Computed values

r²SCAN predicts that monoclinic SrBiO2Br (P2_1/m) has an enthalpy of formation of -2.16 eV atom⁻¹. GGA-PBEsol predicts that Sc3Co2Zn (P4/mmm) has a cell volume per atom of 15.7 Å³ per atom. r²SCAN predicts that BaAl2S2Se2 (Cccm) has a directional harmonic mean hole mass ⟨1/m_h*⟩⁻¹ of 0.762 m0, a VRH shear modulus G of 19.59 GPa, a Young's modulus E in the Hill approximation of 49.20 GPa, a Voigt-Reuss-Hill Poisson ratio ν_VRH of 0.256, a speed of sound (longitudinal, polycrystalline) of 4.098 km/s and a polycrystalline shear wave velocity of 2.346 km/s. r²SCAN+rVV10 predicts that a Cl-on-S substitution (site 2 of 2) in monoclinic Cd4S3Se (C2/m) (1 out of 12) has an energy of substitution of -0.62 eV.